Calculated properties

r²SCAN shifted to the HSE06 gap gives cubic C6Cs2LiMnN6 in Fm-3m, No. 225 a long-wavelength refractive index of 1.66, an electronic contribution to the dielectric constant of 2.75, an index of refraction at 589 nm of 1.68, an optical absorption edge at 1 μm⁻¹ (direct transitions only) of 4.77 eV, a theoretical E_onset − Eg of 2.24 eV and an optical absorption edge at 10 μm⁻¹ (direct transitions only) of 4.81 eV.
r²SCAN+rVV10 shifted to the HSE06 gap gives orthorhombic BaCeCuSSe2 in Cmcm, No. 63 an index of refraction along a at a wavelength of 589 nm of 2.46, a n (E ∥ b, λ = 589 nm) of 2.38 and a c-axis refractive index at 589 nm of 2.46.
r2SCAN predicts that Hf3Ni4Si4 in Immm has an elastic modulus c44 of 117 GPa, an elastic modulus c55 of 115 GPa and an elastic modulus c66 of 143 GPa.
r2SCAN predicts that tetragonal CaY3Zn2 in P4/mmm, No. 123 has a ⟨V_Bader⟩(Ca) of 20.1 Å3, a ⟨V_Bader⟩(Y) of 27.8 Å3 and a ⟨V_Bader⟩(Zn) of 30.7 Å3.
r2SCAN gives tetragonal Au4Ba in I4/mmm, No. 139 a crystal density of 12.6 g/cm³.
r2SCAN predicts that monoclinic Ag2FeLa6 in P2_1/c, No. 14 has a N_5d(EF) of La in states/(eV·La atom) of 1.14, a N_4f(EF) of La in states/(eV·La atom) of 0.11, a N_3d(EF) of Fe in states/(eV·Fe atom) of 0.52 and a N_4d(EF) of Ag in states/(eV·Ag atom) of 0.049.
r²SCAN+rVV10 gives monoclinic Rb2SeTeTl in P2_1/m, No. 11 a density of states at the Fermi level with spin-orbit coupling of 0.12 per eV per atom.
r2SCAN gives cubic AuBaSr3 in Pm-3m, No. 221 a real part ε1 of the complex permittivity for 633 nm light of -5.8 and an imaginary part of the dielectric function at 633 nm of 8.9.
r2SCAN gives rhombohedral B2Ca3Ni6Si in R-3m, No. 166 a theoretical Eg of 0.00 eV.
r²SCAN+U predicts that monoclinic CeCl6Hg2In3 in C2/m, No. 12 has a mean Bader charge on cerium atoms of 2.09 e, a mean Bader charge on mercury atoms of -0.07 e, a mean Bader charge on indium atoms of 0.82 e and a mean Bader charge on chlorine atoms of -0.73 e.
r²SCAN+rVV10 gives tetragonal AgGaGeSe4 in I-4, No. 82 an electron density-of-states effective mass of 0.23 mₑ, an electron effective density of states (Nc) at room temperature of 2.8e+18 cm^-3, a ΔE to next CB of 1.18 eV, an effective mass of a hole (m*h) of 1.5 mₑ, an effective hole mass for density of states calculations of 6.3 mₑ and an effective valence band density of states (300 K) of 4e+20 cm^-3.
r2SCAN gives monoclinic Au2GaZn in C2/c, No. 15 a distance between the nearest gold and zinc atoms of 2.60 Å and a distance between the nearest gold and gallium atoms of 2.61 Å.
r2SCAN gives Y3MgC4 in Immm a mean Bader charge on yttrium atoms of 1.62 e, a mean Bader charge on magnesium atoms of 1.52 e and a mean Bader charge on carbon atoms of -1.47 e.
r²SCAN+rVV10 predicts that cubic Se3TeY4 in Pm-3m, No. 221 has a density of states at the Fermi level with spin-orbit coupling of 0.52 per eV per atom.
HSE06 gives trigonal Ba3O9Te2Zn in P-3m1, No. 164 a theoretical Eg of 0.00 eV.
r2SCAN gives monoclinic As3V4 in C2/m, No. 12 a N_3d(EF) of V in states/(eV·V atom) of 0.64, a N_4s(EF) of As in states/(eV·As atom) of 0.005 and a N_4p(EF) of As in states/(eV·As atom) of 0.089.